Formula, Space group, System, Functional, Remark, Result
β-Ga2O3, C2/m, "Nb on Ga's site, octahedral Ga site, charge +1, 1 unpaired electron, no free-carrier scattering, 1e20 defects/cm³, averaged over directions", r²SCAN + T-matrix and Boltzmann transport, this method missed its lab check on dopants that give free carriers; the defect's scattering is probably a little low; leaves out scattering by the defect's spin or reorientation, "κ_L (300 K, defect IFC perturbation only) 17.3 W m⁻¹ K⁻¹"
zinc blende aluminium phosphide, -, "Al-site Ru (Ru_Al), +1 charge state, 1 × 10²⁰ defects per cm³, excluding phonon scattering by free carriers", PBEsol (partly with r²SCAN force constants) + T-matrix and Boltzmann transport, the same calculation in r2SCAN missed its lab check on dopants that give free carriers, phonon thermal conductivity at 300 K with the defect's mass mismatch but unchanged force constants 42.7 W m⁻¹ K⁻¹
zinc(II) selenide, -, "Se-site N (N_Se), -1 charge state, 1 × 10²⁰ defects per cm³, excluding phonon scattering by free carriers", HSE06 (partly with r²SCAN force constants) + T-matrix and Boltzmann transport, the same calculation in r2SCAN missed its lab check on dopants that give free carriers; the defect's scattering is probably a little low, "κ_L (300 K, defect IFC perturbation only) 14.2 W m⁻¹ K⁻¹"
gallium(III) nitride, -, "Zn interstitial (Zn_i), 1 × 10²⁰ neutral defects per cubic centimeter", PBEsol (partly with r²SCAN force constants) + T-matrix and Boltzmann transport, the same calculation in r2SCAN missed its lab check, κ_lat perpendicular to c at 300 K 98.8 W m⁻¹ K⁻¹; lattice thermal conductivity along the c axis at 300 K 87.8 W m⁻¹ K⁻¹
ZnTe, F-43m, "Sn on Zn's site, neutral, Sn relaxed off the site, like an interstitial beside a vacancy, 1e20 defects/cm³", HSE06 (partly with r²SCAN force constants) + T-matrix and Boltzmann transport, the same calculation in r2SCAN missed its lab check, "phonon thermal conductivity at 300 K with the defect's mass mismatch but unchanged force constants 16.2 W m⁻¹ K⁻¹; κ_L (300 K, defect IFC perturbation only) 8.34 W m⁻¹ K⁻¹"
aluminum antimonide, -, "Cu interstitial (Cu_i), +1 charge state, 1 × 10²⁰ defects per cm³, excluding phonon scattering by free carriers", PBEsol (partly with r²SCAN force constants) + T-matrix and Boltzmann transport, "the same calculation in r2SCAN missed its lab check on dopants that give free carriers; the defect's scattering is probably a little low; rough, as an atom is too loosely held to be harmonic", lattice thermal conductivity κ_L at 300 K with the defect modeled as a massless force-constant perturbation 29.1 W m⁻¹ K⁻¹